Sn3TiS6Se2 in #5, I-on-Se substitution, 1 in 4 by r2SCAN → lattice constant a 12.78 Å, lattice constant b 7.417 Å, lattice constant c 7.488 Å, mean distance from the doped site to its 3 nearest neighbours 3.025 Å, change in volume per atom 2.259 %
Cu2V3 in #139, Pd-on-Cu substitution, 1 in 10 by r2SCAN → lattice constant a 3.018 Å, lattice constant c 13.92 Å, mean distance from the doped site to its 14 nearest neighbours 2.735 Å, change in volume per atom 1.064 %
WAs2 in #12, Ru-on-W substitution, 1 in 12 by r2SCAN → lattice constant a 9.060 Å, lattice constant b 3.367 Å, lattice constant c 7.692 Å, mean distance from the doped site to its 11 nearest neighbours 2.827 Å, change in volume per atom -0.037 %
ordered AlP0.75As0.25 in #121, Ti-on-Al substitution, 1 in 16 by r2SCAN → lattice constant a 5.536 Å, lattice constant c 11.07 Å, mean distance from the doped site to its 4 nearest neighbours 2.451 Å, change in volume per atom 0.735 %
ordered Sn0.25Si0.25Ge0.5 in #26 by r2SCAN → lattice constant a 4.121 Å, lattice constant b 8.272 Å, lattice constant c 11.64 Å
L12 Ir3Ti, W-on-Ir substitution, 8.33% W by PBEsol → lattice constant a 3.851 Å, mean distance from the doped site to its 12 nearest neighbours 2.746 Å, change in volume per atom 1.408 %
Al3Au2RhZrHf2 in #38, Sc-on-Zr substitution, 1 in 4 by r2SCAN → lattice constant a 4.113 Å, lattice constant b 11.63 Å, lattice constant c 6.699 Å, mean distance from the doped site to its 11 nearest neighbours 3.021 Å, change in volume per atom -0.059 %
Al4SrO7 in #15, Sb-on-Al substitution (site 2 of 2), 1 in 16 by HSE06 → lattice constant a 13.26 Å, lattice constant b 9.082 Å, lattice constant c 5.525 Å, mean distance from the doped site to its 4 nearest neighbours 2.045 Å, change in volume per atom 1.516 %
ScSrPO in #26, N-on-O substitution, 1 in 8 by r2SCAN → lattice constant a 4.599 Å, lattice constant b 6.791 Å, lattice constant c 6.104 Å, mean distance from the doped site to its 2 nearest neighbours 1.983 Å, change in volume per atom 0.314 %
Cu2LuO4 in #88, Hg-on-Cu substitution, 1 in 8 by PBEsol → lattice constant a 5.629 Å, lattice constant c 9.512 Å, mean distance from the doped site to its 4 nearest neighbours 2.225 Å, change in volume per atom 3.362 %
Zn7CuBa2 in #115, Ga-on-Zn substitution (site 2 of 5), 7.14% Ga by r2SCAN (remark: doubtful: the k-mesh, or the interpolation on it, may be too coarse) → lattice constant a 4.502 Å, lattice constant c 10.64 Å, mean distance from the doped site to its 4 nearest neighbours 2.610 Å, change in volume per atom -0.805 %
In3AlAs4 in Amm2 by r2SCAN → lattice constant a 4.242 Å, lattice constant b 8.483 Å, lattice constant c 11.99 Å
Sn3S4Se2 in #156, Sb-on-Se substitution (site 1 of 2), 12.5% Sb by r²SCAN+D3(BJ) → lattice constant a 3.713 Å, lattice constant c 18.40 Å, mean distance from the doped site to its 3 nearest neighbours 2.898 Å, change in volume per atom 1.346 %
Mn2TbSi2 in #139, Mg-on-Mn substitution, 1 in 10 by PBEsol (remark: not the ground state) → lattice constant a 3.868 Å, lattice constant c 10.28 Å, mean distance from the doped site to its 4 nearest neighbours 2.497 Å, change in volume per atom 2.322 %
Al5Co6Ti in #65 by r2SCAN → lattice constant a 4.017 Å, lattice constant b 12.06 Å, lattice constant c 5.706 Å
MoZr2B6 in #191 by r2SCAN → lattice constant a 5.362 Å, lattice constant c 3.524 Å, density 6.497 g/cm³, mean distance to the nearest neighbour 2.010 Å, shortest distance between two atoms 1.760 Å
RhPt5In2 in Pbam by r2SCAN → lattice constant a 5.674 Å, lattice constant b 11.35 Å, lattice constant c 3.974 Å
Ga6NP2As3 in #6, In-on-Ga substitution (site 6 of 6), 1 in 12 by r2SCAN → lattice constant a 6.656 Å, lattice constant b 3.868 Å, lattice constant c 9.413 Å, mean distance from the doped site to its 4 nearest neighbours 2.506 Å, change in volume per atom 2.234 %
In2Ta2CO7 in P1, middle pair by r2SCAN → lattice constant a 7.117 Å, lattice constant b 7.178 Å, lattice constant c 7.581 Å, shortest distance between the two C atoms 3.118 Å
CaAu6Zn6 in P6/mmm by PBEsol → lattice constant a 5.228 Å, lattice constant c 8.944 Å
TaWN in P4/nmm, Sb substituting for Ta, 1 in 8 by r2SCAN → lattice constant a 3.123 Å, lattice constant c 7.856 Å, mean distance from the doped site to its 5 nearest neighbours 2.526 Å, change in volume per atom 2.777 %
GaSrSiH in #156, Sn-on-Ga substitution, 1 in 9 by r2SCAN → lattice constant a 4.196 Å, lattice constant c 4.996 Å, change in volume per atom 1.584 %
GaPtBa in #198 by PBEsol → lattice constant a 6.811 Å
Bi2SnIn2 in #12, Al-on-Sn substitution, 25% Al by PBEsol → lattice constant a 9.054 Å, lattice constant b 5.769 Å, lattice constant c 11.38 Å, mean distance from the doped site to its 11 nearest neighbours 3.345 Å, change in volume per atom -0.762 %